Simulation summary

VSnCaF6 (space group P-31c) | r2SCAN+U | B/G ratio: 3.24 | P-wave velocity VP: 4.72 km s⁻¹ | transverse sound velocity: 2.21 km s⁻¹ | Debye-averaged speed of sound: 2.48 km s⁻¹ | Debye temperature (ΘD): 296 K | minimum lattice thermal conductivity: 0.82 W/(m·K)
AlNiSi (space group Pnma) | r2SCAN (remark: metallic, and in good metals electrons carry most of the heat) | B/G ratio: 2.26 | P-wave velocity VP: 7.23 km s⁻¹ | transverse sound velocity: 3.81 km s⁻¹ | Debye-averaged speed of sound: 4.26 km s⁻¹ | Debye temperature (ΘD): 530 K | minimum lattice thermal conductivity: 1.4 W/(m·K)
Ni2ZnGa (space group P4/mmm) | r2SCAN (remark: metallic, and in good metals electrons carry most of the heat) | B/G ratio: 4.32 | P-wave velocity VP: 5.03 km s⁻¹ | transverse sound velocity: 2.12 km s⁻¹ | Debye-averaged speed of sound: 2.39 km s⁻¹ | Debye temperature (ΘD): 313 K | minimum lattice thermal conductivity: 1.0 W/(m·K)
AuAg2Mn (space group I4/mmm) | r2SCAN (remark: metallic, and in good metals electrons carry most of the heat) | B/G ratio: 3.24 | P-wave velocity VP: 3.73 km s⁻¹ | transverse sound velocity: 1.74 km s⁻¹ | Debye-averaged speed of sound: 1.96 km s⁻¹ | Debye temperature (ΘD): 228 K | minimum lattice thermal conductivity: 0.61 W/(m·K)
NbAgTeO6 (space group P-31c) | r2SCAN | B/G ratio: 3.59 | P-wave velocity VP: 4.36 km s⁻¹ | transverse sound velocity: 1.97 km s⁻¹ | Debye-averaged speed of sound: 2.22 km s⁻¹ | Debye temperature (ΘD): 276 K | minimum lattice thermal conductivity: 0.81 W/(m·K)
Cu2(OH)3Cl (space group P21/m) | r2SCAN+rVV10 | B/G ratio: 2.01 | P-wave velocity VP: 4.72 km s⁻¹ | transverse sound velocity: 2.58 km s⁻¹ | Debye-averaged speed of sound: 2.88 km s⁻¹ | Debye temperature (ΘD): 389 K | minimum lattice thermal conductivity: 1.1 W/(m·K)
CaY4Te5 (space group I4/m) | r2SCAN+rVV10 (remark: metallic, and in good metals electrons carry most of the heat) | B/G ratio: 2.17 | P-wave velocity VP: 4.17 km s⁻¹ | transverse sound velocity: 2.23 km s⁻¹ | Debye-averaged speed of sound: 2.49 km s⁻¹ | Debye temperature (ΘD): 240 K | minimum lattice thermal conductivity: 0.50 W/(m·K)
La3GaSb (space group P21/m) | r2SCAN+rVV10 (remark: metallic, and in good metals electrons carry most of the heat) | B/G ratio: 1.64 | P-wave velocity VP: 3.74 km s⁻¹ | transverse sound velocity: 2.17 km s⁻¹ | Debye-averaged speed of sound: 2.41 km s⁻¹ | Debye temperature (ΘD): 226 K | minimum lattice thermal conductivity: 0.45 W/(m·K)